Computed values

crystal & space group & functional & lattice thermal conductivity along a at 300 K by the Boltzmann equation in r2SCAN [W/(m K)] & lattice thermal conductivity along b at 300 K by the Boltzmann equation in r2SCAN [W/(m K)] & lattice thermal conductivity along c at 300 K by the Boltzmann equation in r2SCAN [W/(m K)] & free path beyond which half of the heat is carried at 300 K by the Boltzmann equation in r2SCAN [nm] & mean lattice thermal conductivity with one isotope of each element at 300 K by the Boltzmann equation in r2SCAN [W/(m K)] & share of the heat-carrying phonons' scattering that is by four-phonon collisions at 300 K by the Boltzmann equation in r2SCAN [%] \\
\hline
Cs$_3$RbPb$_2$Si$_2$ & P$\bar{4}$2c & r²SCAN & 0.16 & 0.16 & 0.15 & 14.6 & 0.16 & 12.6 \\
CsAgIn$_2$Te$_4$ & C2/c & r2SCAN+rVV10 & 0.43 & 0.37 & 0.25 & 14.9 & 0.35 & 22.4 \\